First-principles data

Q: What does HSE06 ΔSCF on r2SCAN+rVV10 geometries give for a C atom (in C5H6HfO; bonded to H, 2 C and Hf; one of 5 alike) of the adsorbed product of the step (O)2Hf(C5H5)(NMe2)* + H2O → (O)2Hf(C5H5)(OH)* + HNMe2 (earlier: HfCp(NMe2)3 binds at O-H and loses NMe2 as HNMe2, then the grafted group loses NMe2 as HNMe2 to another O-H) on surface-hydroxylated m-HfO2(-111) (2.3 OH_t and 2.3 OH_br per nm²) (areal coverage of 0.76 per square nanometer) (remark: not checked against measurements; the product may have lower forms)?
A: The BE(C 1s) − BE(C 1s of C bonded to H, 2 C and Hf in gaseous HfCp(NMe2)3) is -0.18 eV.

Q: What does HSE06 ΔSCF on r2SCAN+rVV10 geometries give for a C atom (bonded to H, 2 C and Ga; one of 3 alike) of intact adsorbed Ga(iPr)3 on SiO2(101) (α-cristobalite, single SiOH: 4.9 nm⁻²) (areal coverage of 0.61 per square nanometer) (remark: not checked against measurements)?
A: The core-level C 1s binding-energy shift (relative to C bonded to H, 2 C and Ga in gaseous Ga(iPr)3) is -0.66 eV.